Computed values

Within r2SCAN+rVV10//rev-vdW-DF2, the reaction Ir(acac)(CO)2* + O* → Ir(CH3C(O)CC(CH3)O)(CO)2* + OH* on Ir(111) precovered with 7.4 O per nm² (1.61 nm² cell, acac: acetylacetonate) (remark: the same calculation in rev-vdW-DF2 missed its lab check on clean surfaces' barriers; the barrier may be far too high, as the path may not begin at the reactant's lowest pose) is found to have an activation barrier from the separately adsorbed reactants of 2.02 eV.

the surface reaction cod* + O* → cyclo[CCH2CH2CHCHCH2CH2CH]* + OH* on the (100) facet of Rh (cod: 1,5-cyclooctadiene) was studied in optB88-vdW//rev-vdW-DF2 (remark: the same calculation in rev-vdW-DF2 missed its lab check), where its activation barrier from the separately adsorbed reactants equals 0.93 eV.

the reaction MoOF4* + Zn* → MoOF3* + ZnF* on Mo(110) precovered with 14.3 Zn per nm² (1.12 nm² cell) was studied in RPBE//rev-vdW-DF2 (remark: the barrier may be too low, as DFT didn't follow the whole path; DFT didn't follow the whole path), where its activation barrier from the separately adsorbed reactants equals 0.04 eV.